Calculated properties

Crystal; Case; Method; Remark; Result
interstitial H near the interface of amorphous Al2O3 on amorphous InGa3Zn2O8; 1.9 Å into the amorphous Al2O3 from interface 1, bonded to 1 O at charge +1, bonded to 1 Ga at charge -1; HSE06; "one site in one model; one charge is only metastable; the H stays a proton, with its electrons on the stack's own atoms; its depth differs with its charge; this method missed its lab check"; "0/-1 CTL referenced to the VBM of amorphous InGa3Zn2O8 3.15 eV; Ec − E(0/-1), amorphous InGa3Zn2O8 -0.29 eV; 0/-1 CTL referenced to the VBM of amorphous Al2O3 2.86 eV; Ec − E(0/-1), amorphous Al2O3 2.58 eV"
Ga-site W near the a-HfO2/a-InGa3Zn2O8 interface; 5.8 Å deep in a-InGa3Zn2O8, measured from interface 1; HISS; "one site in one model; the glass itself may hold the carrier; includes a wider rearrangement of the stack; the same calculation in HSE06 missed its lab check"; +3/+2 CTL referenced to the VBM of amorphous InGa3Zn2O8 3.34 eV